First-principles data

A tin dopant on an antimony site (Sn<sub>Sb</sub>) in triclinic I15 Sb4 Y1 in P-1, #2 was studied in the study of a defect (r2SCAN+rVV10, along one configuration coordinate), where its FWHM of the defect emission band at 300 K equals 0.37 eV and its Huang-Rhys factor of the defect equals 32.7.